Simulation summary

compound  space group  case  functional  result
YCoAlGa  Cmc2$_1$, #36  -  HSE06  mean atomic volume 17.3 Å3/atom
BaSeP$_2$O$_8$  C2/m, #12  -  optB88-vdW  calculated energy gap 3.29 eV
YNi$_4$Si$_6$  I$\bar{4}$2m, #121  lattice parameters set to YRu$_4$Si$_6$ values  HSE06  density of states within about 0.4 eV of the Fermi energy 0.337 states/eV per atom
Zr2TiCo3Cu6  Fmmm  +0.8% biaxial strain in the (001) plane  HSE06  mean atomic volume 13.1 Å3/atom
Sb$_3$AsN$_{12}$  R3m, #160  -  HSE06  calculated energy gap 1.18 eV
Mg2SnSiAs4  I-4  +1% biaxial strain in the (100) plane  PBEsol  calculated minimum direct energy gap 0.981 eV
Gd$_2$Mn$_2$O$_7$  C2/m, #12  -  PBEsol  shortest Gd–X distance (X in the first shell) 2.269 Å; maximum distance from Gd to its first-shell neighbors 2.329 Å
ZrAl2N  Cmmm  -  HSE03  density of states within about 0.2 eV of the Fermi energy 0.364 states/eV per atom